Computed values

Task: estimate the r²SCAN+rVV10 result for Ti₄SnSe₈ [#166].
Answer: G 29 GPa and Young's modulus E 70 GPa

Q: What does DD-r²SCANH with spin-orbit coupling give for KCuZnTe₂ [#119]?
A: The calculated VBM–CBM gap is 2.08 eV.